Simulation summary

| compound | symmetry | case | theory | bulk modulus B [GPa] | lab value |
|---|---|---|---|---|---|
| hexagonal-diamond Ge | P63/mmc | started as lonsdaleite | DFT (PBE) | 59 | Ge (diamond structure, Fd-3m): bulk modulus = 77 GPa (single crystal) |